Computed values

Crystal; Symmetry; Method; Theoretical bandgap energy [eV]
V7Pt; Im-3m; DFT (r2SCAN); 0.00